Q: What does EAM (force field) give for Ta4Mo3 in R-3m?
A: The elastic constant C44 is 79.92 GPa, the Poisson's ratio (Hill) is 0.321, the longitudinal sound speed in the polycrystalline material is 4.825 km/s, the isotropic aggregate V_S is 2.475 km/s and the θ_D from elastic constants is 321.5 K.

Task: estimate the r2SCAN+D3(BJ) result for a neutral hydrogen interstitial in K5PtAuO2 in P4/mmm (36-atom cell, from the pure elements).
Answer: formation energy -0.09 eV

Task: estimate the r2SCAN+rVV10 result for Tl2TeCl2Br4 in C2/m.
Answer: calculated widest band gap in the vicinity of the Fermi level 2.250 eV and calculated energy gap between occupied and unoccupied states 2.250 eV

Q: What does HSE12s give for a (110)-oriented Ti2Pt2GaSb surface in I-42d (6.4 Å film)?
A: The vacuum work function is 4.22 eV.